| compound | case | functional | remark | O 1s binding energy shift without final-state effects, relative to the O average in the defect-free film [eV] | defect-induced initial-state shift in the O 1s binding energy of the same atom [eV] |
|---|---|---|---|---|---|
| amorphous InGaZnO4 of low density (5.53 g/cm³) | O atom (bonded to 1 In, 2 Ga and 1 Zn; 2.96 Å from the defect) at interstitial H (charge -1; as a hydroxyl; nearest metals Ga at 2.3 Å, Ga at 2.4 Å, Ga at 3.0 Å, Ga at 3.0 Å and Ga at 3.1 Å) | r2SCAN | not checked against measurements; a learned potential made the glass; metals trap two of the electrons, and in HSE06 such forms are almost never as stable as charge +1; includes a lasting rearrangement of the glass; without the cell's charged background, about 0.2 eV higher per unit of positive charge; with the core hole its sign may differ | 1.30 | 0.44 |
| amorphous InGaZnO_x (In/Ga/Zn molar ratio 1/4/1) | O atom (bonded to 1 In, 1 Ga and 1 Zn; 3.74 Å from the defect) at interstitial H (charge -1; as H on metal; nearest metals Ga at 1.6 Å, Ga at 1.7 Å, Ga at 2.9 Å, Ga at 3.1 Å and Ga at 3.2 Å) | r2SCAN | not checked against measurements; a learned potential made the glass; usually not the lowest form at this charge; without the cell's charged background, about 0.2 eV higher per unit of positive charge; with the core hole its sign may differ | -0.21 | -0.05 |
| amorphous In-Ga oxide (In:Ga = 1:1) | O atom (bonded to 4 In; 3.28 Å from the defect) at an O vacancy (charge +2; the missing O was bonded to 2 In and 1 Ga; nearest metals Ga at 2.5 Å, In at 2.5 Å, In at 2.6 Å, Ga at 2.7 Å and In at 3.4 Å) | r2SCAN | not checked against measurements; a learned potential made the glass; without the cell's charged background, about 0.2 eV higher per unit of positive charge; with the core hole its sign may differ | 0.25 | 0.19 |
| amorphous InGaZnO_x (In/Ga/Zn molar ratio 1/1/2) | O atom (bonded to 1 In, 1 Ga and 2 Zn; 3.37 Å from the defect) at interstitial H (charge -1; as a hydroxyl; nearest metals Zn at 2.6 Å, Zn at 2.6 Å, Ga at 2.6 Å, Ga at 2.6 Å and In at 2.9 Å) | r2SCAN | not checked against measurements; a learned potential made the glass; metals trap two of the electrons, and in HSE06 such forms are almost never as stable as charge +1; includes a lasting rearrangement of the glass; without the cell's charged background, about 0.2 eV higher per unit of positive charge; with the core hole its sign may differ | 0.08 | 0.02 |
| amorphous InGaZnO_x (In/Ga/Zn molar ratio 2/2/1) | O atom (bonded to 1 In, 1 Ga and 1 Zn; to 2 In, 1 Ga and 1 Zn without the defect; 2.92 Å from the defect) at interstitial H (charge -1; as a hydroxyl; nearest metals Zn at 2.3 Å, Ga at 2.4 Å, Ga at 2.4 Å, In at 2.8 Å and In at 2.9 Å) | r2SCAN | not checked against measurements; a learned potential made the glass; it may ionize in a larger cell; metals trap two of the electrons, and in HSE06 such forms are almost never as stable as charge +1; without the cell's charged background, about 0.2 eV higher per unit of positive charge; with the core hole its sign may differ | -0.57 | -0.82 |
| amorphous In-Ga-Zn oxide (In:Ga:Zn = 1:1:4) | O atom (bonded to 1 In, 1 Ga and 1 Zn; 3.71 Å from the defect) at interstitial H (charge -1; as H on metal; nearest metals Zn at 1.6 Å, Zn at 1.9 Å, Zn at 2.6 Å, Zn at 2.8 Å and Zn at 2.9 Å) | r2SCAN | not checked against measurements; a learned potential made the glass; usually not the lowest form at this charge; includes a lasting rearrangement of the glass; without the cell's charged background, about 0.2 eV higher per unit of positive charge; with the core hole its sign may differ | -0.10 | 0.14 |
| amorphous indium gallium oxide with an atomic In:Ga ratio of 1:5 | O atom (bonded to 1 In and 3 Ga; 2.67 Å from the defect) at an O vacancy holding one H (charge -1; as H on metal; the missing O was bonded to 1 In and 2 Ga; nearest metals Ga at 1.9 Å, In at 2.0 Å, Ga at 2.4 Å, Ga at 3.4 Å and Ga at 3.6 Å) | r2SCAN | not checked against measurements; a learned potential made the glass; metals trap two of the electrons, and in HSE06 such forms are almost never as stable as charge +1; without the cell's charged background, about 0.2 eV higher per unit of positive charge; with the core hole its sign may differ | -0.12 | -0.13 |
| amorphous indium gallium oxide with an atomic In:Ga ratio of 3:1 | O atom (bonded to 2 In and 1 Ga; 2.90 Å from the defect) at an O vacancy (charge +2; the missing O was bonded to 3 In and 1 Ga; nearest metals In at 2.2 Å, Ga at 2.3 Å, In at 2.3 Å, In at 2.8 Å and Ga at 3.1 Å) | r2SCAN | not checked against measurements; a learned potential made the glass; without the cell's charged background, about 0.2 eV higher per unit of positive charge; with the core hole its sign may differ | 0.38 | 0.38 |